r2SCAN run on W substituting for Si at the Σ5 (310)[001] symmetric tilt grain boundary in fluorite CoSi₂, one solute atom per 0.89 nm² (remark: not checked against measurements; the solute relaxes over 1 Å off that site) finished: impurity segregation energy at the most favourable site with respect to a substitutional lattice site in bulk CoSi₂ (negative = exothermic) = -0.65 eV
r2SCAN+rVV10 run on C substituting for Si at the coincidence interface of Si-terminated CoSi₂(111) with two sheets of graphene, one solute atom per 1.10 nm², matched at 3:7 surface cells, rotated by 10.9°, graphene strained by 0.1% and 0.1% (remark: not checked against measurements; an idealized interface, with no sites tried inside the graphene) finished: impurity segregation energy at the most favourable site with respect to a substitutional lattice site in bulk CoSi₂ (negative = exothermic) = -0.78 eV